Ca2Ag3RuO6 [C2/m] by r2SCAN -> density-of-states mass of conduction electrons 1.8 m_0, effective density of states for electrons at T = 300 K 6.3e+19 cm^-3, separation between the lowest conduction band and the next one of the same spin 0.53 eV, effective hole mass 3.7 m_0, valence band DOS mass 5.0 m_0, N$_V$ (300 K) 2.8e+20 cm^-3